Calculated properties

HSE06+D3(BJ) gives a substitutional Y impurity at the Zr site in ZrGeSSe3 in Cmc21, orthorhombic (sublattice concentration 1/6) a calculated maximum bandgap in the neighbourhood of the Fermi energy of 1.060 eV and a calculated HOMO-LUMO gap of 0.000 eV. HSE06 gives a substitutional Zr impurity at the In site in wolframite indium orthoniobate (sublattice concentration 1/4) a calculated maximum bandgap in the neighbourhood of the Fermi energy of 4.630 eV and a calculated HOMO-LUMO gap of 0.000 eV. mBJ gives a neutral Pb-on-Ca antisite (site 1 of 2) in Ca2ZrPbO6 in R3 (40-atom cell) a calculated maximum bandgap in the neighbourhood of the Fermi energy of 2.478 eV and a calculated HOMO-LUMO gap of 2.478 eV. PBE0 gives a substitutional Cu impurity at the Nb site in cubic pyrochlore calcium pyroniobate (sublattice concentration 1/8) (remark: doubtful) a calculated maximum bandgap in the neighbourhood of the Fermi energy of 1.490 eV, a total magnetization of the cell of 0.000 μ_B and a maximum site-projected spin moment of 0.618 μ_B. In the lab, undoped Ca2Nb2O7 (phase not stated) shows a band gap of 4.3 eV (powder). evGW0@r2SCAN gives chalcopyrite cadmium tin diphosphide in I-42d, tetragonal a calculated maximum bandgap in the neighbourhood of the Fermi energy of 0.921 eV and a calculated HOMO-LUMO gap of 0.921 eV. Measurements on it find a band gap of 1.14 eV. HSE06 gives a neutral Rb vacancy defect in Rb2AsOF5 in I4mm, tetragonal (calculated in a cell of 36 atoms) a calculated maximum bandgap in the neighbourhood of the Fermi energy of 4.839 eV, a calculated HOMO-LUMO gap of 0.076 eV, a total magnetization of the cell of 1 μ_B and a maximum site-projected spin moment of 0.388 μ_B. DD-r2SCANH predicts that In6P4AsSb in C2 has a calculated maximum bandgap in the neighbourhood of the Fermi energy of 0.960 eV and a calculated HOMO-LUMO gap of 0.960 eV. HISS predicts that Mg2Zn3Se2Te3 in Cm has a calculated maximum bandgap in the neighbourhood of the Fermi energy of 1.975 eV and a calculated HOMO-LUMO gap of 1.975 eV.